DFT results

[r2SCAN meta-GGA] NTa2Zn4 (P312, No. 149): density ρ = 11.15 g cm⁻³, E_hull (compound itself excluded from the hull) = 196 meV/atom, E_coh per atom = 4.07 eV atom⁻¹, DOS at EF = 0.31 per eV per atom
[r2SCAN meta-GGA] V5Ru2Pt3 (Cmmm): density ρ = 12.46 g cm⁻³, E_hull (compound itself excluded from the hull) = 68 meV/atom, E_coh per atom = 5.77 eV atom⁻¹, DOS at EF = 0.62 per eV per atom